DFT results

At the HISS level, V_O near the interface of nitrided SiO₂ on Si(110) (3.4 Å into the amorphous SiO2 from interface 1, at a site bonded to 2 Si) (remark: one site in one model; one charge is only metastable; the same calculation in HSE06 missed its lab check) shows a (+2/0) charge transition level above the Si VBM of -0.53 eV and a (+1/0) charge transition level above the Si VBM of -1.27 eV.
At the TASK level, an O vacancy with added F near the interface of Al-doped HfO₂/SiO₂ on Si(001) (0.5 Å into the amorphous SiO2 from interface 2, the first interface of SiO2 with HfO2) (remark: one site in one model; one charge is only metastable; includes a wider rearrangement of the stack; the same calculation in HSE06 missed its lab check) shows a (+1/0) charge transition level above the Si VBM of 1.74 eV.
At the HISS level, the hydrogen–nitrogen-vacancy complex in the vicinity of the Si(001)–Si₃N₄ interface (3.7 Å into the amorphous Si3N4 from interface 1) (remark: one site in one model; a metastable level in HSE06; the passivant doesn't stay bonded at the defect; its depth differs with its charge; the same calculation in HSE06 missed its lab check) shows a (+2/+1) charge transition level above the Si VBM of 0.51 eV.